First-principles data

| compound | symmetry | case | theory | result |
|---|---|---|---|---|
| Al3As2Sb | P3m1 | +3% shear strain between [11-20] and [1-100] | PET-MAD-S 1.6 (machine-learned potential) | E$_{strained}$ − E$_{unstrained}$ 2.429 meV atom⁻¹; τ$_{shear}$ 1.069 GPa |
| O$_{4}$TiZr | Cm | (010) biaxial strain, ε$_{∥}$ = +2.4%, ε$_{⊥}$ = 0 | DFT-PBEsol | E$_{strained}$ − E$_{unstrained}$ 17.53 meV atom⁻¹; half-trace of the in-plane stress tensor (compression negative) 8.444 GPa |
| AsB$_{2}$N | P$\bar{4}$m2 | -0.5% [001] uniaxial strain | DFT-PBE | E$_{strained}$ − E$_{unstrained}$ 0.315 meV atom⁻¹; axial stress under uniaxial loading (tensile positive) -1.961 GPa |
| W6MoN7 | Cm | -0.5% uniaxial strain along [010] | SevenNet-l3i5 (machine-learned potential) | E$_{strained}$ − E$_{unstrained}$ 0.252 meV atom⁻¹; axial stress under uniaxial loading (tensile positive) -1.584 GPa |
| AsGaInP | Pmn2$_{1}$ | +2% biaxial strain parallel to (001) | DFT-PBE | E$_{strained}$ − E$_{unstrained}$ 5.483 meV atom⁻¹; half-trace of the in-plane stress tensor (compression negative) 1.733 GPa |
| Hg$_{4}$Se$_{5}$Zn | R3m | -1% biaxial strain parallel to (0001) | Stillinger-Weber (force field) | E$_{strained}$ − E$_{unstrained}$ 1.652 meV atom⁻¹; half-trace of the in-plane stress tensor (compression negative) -0.987 GPa |
| Cl$_{4}$Cs$_{2}$Hg | P2$_{1}$ | -0.8% biaxial strain parallel to (010) | DFT-PBEsol | E$_{strained}$ − E$_{unstrained}$ 0.421 meV atom⁻¹; half-trace of the in-plane stress tensor (compression negative) -0.151 GPa |
| CdHg3Se4 | P-43m | -1% biaxial strain in the (001) plane | Stillinger-Weber (force field) | E$_{strained}$ − E$_{unstrained}$ 1.249 meV atom⁻¹; half-trace of the in-plane stress tensor (compression negative) -0.719 GPa |
| TiBiFe2O6 | R3 | -0.8% uniaxial strain along [0001] | MACE-MPA-0 (machine-learned potential) | E$_{strained}$ − E$_{unstrained}$ 0.263 meV atom⁻¹; axial stress under uniaxial loading (tensile positive) -0.836 GPa |
| TiNbAl6 | C2/m | -3.6% biaxial strain in the (100) plane, other dimensions held | PET-MAD-S 1.6 (machine-learned potential) | E$_{strained}$ − E$_{unstrained}$ 39.35 meV atom⁻¹; half-trace of the in-plane stress tensor (compression negative) -12.40 GPa |
| beta-BeO | - | (001) biaxial strain, ε$_{∥}$ = +2%, ε$_{⊥}$ = 0 | DFT-PBEsol | E$_{strained}$ − E$_{unstrained}$ 7.694 meV atom⁻¹; half-trace of the in-plane stress tensor (compression negative) 8.734 GPa |
| CoSe$_{4}$V$_{2}$ | C2/m | +2% [100] uniaxial strain | PET-OMAD-S (machine-learned potential) | E$_{strained}$ − E$_{unstrained}$ 2.906 meV atom⁻¹; axial stress under uniaxial loading (tensile positive) 2.839 GPa |